Calculated properties

Within r²SCAN molecular dynamics, the recoil ejection of HF from the surface of germanium (100) (clean p(2×2) asymmetric-dimer starting surface, HF uptake 6.3 nm⁻²) (kick along the outward normal to the group HF as a whole, which has no covalent bonds to the surface and whose F is outermost, 1.28 nm² cell at 0 K, one trajectory after a recoil of 1.415 eV) (remark: may be off, as the trajectory didn't conserve energy well) is found to have an atomic-sphere magnetic moment of the HF group at t = 14.8 fs of 0.00 Bohr magnetons, an atomic-sphere magnetic moment of the HF group at t = 29.8 fs of 0.00 Bohr magnetons, an atomic-sphere magnetic moment of the HF group at t = 47.8 fs of 0.00 Bohr magnetons, an atomic-sphere magnetic moment of the HF group at t = 65.8 fs of 0.00 Bohr magnetons, an atomic-sphere magnetic moment of the HF group at t = 86.8 fs of 0.00 Bohr magnetons and an atomic-sphere magnetic moment of the HF group at t = 110.8 fs of 0.00 Bohr magnetons.